Simulation summary

formula & symmetry & case & theory & remark & result & expt. \\
\hline
InAlPAs & No. 25 & +3% strain along the [001] axis, no transverse cell relaxation & DFT-PBEsol & doubtful & static permittivity 14 & - \\
Sn$_2$Ge$_3$C & No. 8 & - & SevenNet-0 (machine-learned potential) & doubtful: it relaxed to a cell whose proportions differ from the given one's by over 8% & shear modulus (Hill average) 15.69 GPa; Young's modulus (Hill average) 43.15 GPa; Poisson's ratio (Hill average) 0.375; Vickers hardness (empirical estimate) 2.370 GPa; longitudinal speed of sound in a polycrystal 3.692 km/s; transverse speed of sound in a polycrystal 1.651 km/s & - \\
HgMgSe2 & R3m & on the lattice of HgMgS2 & DFT-PBEsol & without LO-TO splitting & top optical phonon 349 cm-1 & - \\
AlPO4 & Cmcm & - & DFT-PBEsol & - & theoretical band gap 5.0 eV & AlPO4 (phase not stated): optical gap = 8.1 eV \\
rhombohedral perovskite lanthanum aluminium oxide & - & - & DFT-r2SCAN & - & energy of formation -3.7 eV/atom & formation enthalpy = -3588 kJ/mol for La2Al2O6, or -3.7185 eV/atom (298 K) \\
Sc$_3$CoPt$_2$ & No. 123 & pressure: 8 GPa & DFT-PBEsol & - & lattice constant a 3.174 Å; lattice constant c 9.327 Å; density 10.32 g/cm³; mean distance to the nearest neighbour 2.715 Å; shortest distance from Co to its first shell of neighbours 2.674 Å; longest distance from Co to its first shell of neighbours 2.674 Å & - \\
NaAc2OsSe6 & Fm-3m & - & BEEF-vdW & - & theoretical band gap 0.0 eV & - \\
NaAlZr2O6 & Pmm2 & - & DFT-PBEsol & - & volume 13 Å³/atom & - \\
HfO2 & Pca21 & - & HLE16 & - & hole mass (harmonic mean over directions) 2.107 m_e & - \\
CaPdP & No. 194 & (10$\bar{1}$0)-plane biaxial strain: -1% & rMS-RPBEl & - & density of states within about 0.2 eV of the Fermi level 0.567 states/eV per atom; energy relative to the unstrained cell 1.743 meV/atom; mean in-plane stress, positive in tension -1.388 GPa & - \\
Sc$_3$Mn$_2$PtGe$_3$ & No. 38 & nonmagnetic calculation & DFT-PBEsol & - & density of states within about 0.2 eV of the Fermi level 0.802 states/eV per atom; energy relative to the ferromagnetic start 188.5 meV per Mn atom & - \\
Sc$_5$Sb$_4$Se & No. 87 & +1.5% [100] uniaxial strain & DFT-PBEsol & - & volume 24 Å³/atom & - \\
CaZrNb$_2$O$_8$ & No. 119 & +1.5% shear, axes [110] and [001] & mBJ & - & theoretical band gap 4.1 eV & - \\
W$_2$MoS$_4$Te$_2$ & No. 8 & - & r2SCAN+D3(BJ) & - & lattice constant a 17.00 Å; lattice constant b 3.289 Å; lattice constant c 6.813 Å; density 7.670 g/cm³; mean distance to the nearest neighbour 2.471 Å; β of the conventional cell 105.7 ° & - \\
WAu5 & P-62m & +2.4% biaxial strain in the (0001) plane & PET-OMAD-S (machine-learned potential) & - & energy relative to the unstrained cell 17.15 meV/atom; mean in-plane stress, positive in tension 6.487 GPa & - \\
Ni$_2$Cu$_3$ & No. 71 & (100)-plane biaxial strain: +1% & HISS & doubtful: the cells may be in different spin or electronic states, so their differences needn't come from the stated change & density of states within about 0.2 eV of the Fermi level 0.242 states/eV per atom; spin polarisation near the Fermi level -15.80 %; largest spin moment on one atom 0.976 μB; energy relative to the unstrained cell 38.70 meV/atom & - \\